Calculated properties

At the r2SCAN+rVV10//rev-vdW-DF2 level, CH2CCH2* → CH2CCH* + H* on the Si-terminated NiSi2(111) surface (remark: not checked against measurements) shows a ΔE of reaction with adsorbates at infinite separation of 0.66 eV. At the rev-vdW-DF2//r2SCAN+rVV10 level, the reaction Mo(CO)6 → Mo(CO)5* + CO at a full inhibitor layer of methanesulfonic acid (bound by MeSO3H + OH* → CH3SO3* + H2O; 3.6 per nm²) on OH-terminated amorphous Al2O3 (7.2 OH nm⁻²) (1.11 nm² cell) (remark: not checked against measurements; one patch of a glass that a learned potential made; the slab has a lower form) shows an adsorbed-product state energy with respect to the isolated reactants of 1.77 eV and a reaction energy to the fully separated products, referenced to the separated reactants of 1.89 eV. At the rev-vdW-DF2 level, the reaction Ru(Me-amd)2(CO)2* → Ru(Me-amd)2(CO)* + CO* on Ru/Si-terminated CsCl-type RuSi(110) (Me-amd: N,N'-dimethylacetamidinate) (remark: this method puts whole depositions too far uphill) shows a ΔE of reaction with adsorbates at infinite separation of -2.85 eV. According to rev-vdW-DF2, CH2NH* → CH2* + NH* on Cu(111) (remark: not checked against measurements) has a ΔE of reaction with adsorbates at infinite separation of 0.84 eV.